Simulation summary

a shorted capacitor of polar (Pca21) HfO2 (001) between RhAl(110) electrodes, 8 cation planes thick, CsCl-type RhAl strained to fit the film, abrupt single-domain model, polarization counted from cubic fluorite, polarized from bottom to top, with one O moved from the film's outermost layer into the electrode at the top interface, one per 79 Å², neutral cell; r²SCAN+rVV10 (remark: this method missed its lab check; an electrode reconstructed); energy cost of moving the O atom from the film into the electrode: 2.89 eV
a shorted capacitor of polar (Pca21) HfO2 (001) between Co-ended CoSi2(001) electrodes, 8 cation planes thick, fluorite-type CoSi2 strained to fit the film, abrupt single-domain model, polarization counted from cubic fluorite, polarized from bottom to top, with one O moved from the film's outermost layer into the electrode at the top interface, one per 52 Å², neutral cell; PBEsol with a finer k-mesh on r²SCAN+rVV10 geometries (remark: the same calculation in r2SCAN+rVV10 missed its lab check; the electrode is strained by up to 5.6%); energy cost of moving the O atom from the film into the electrode: 3.22 eV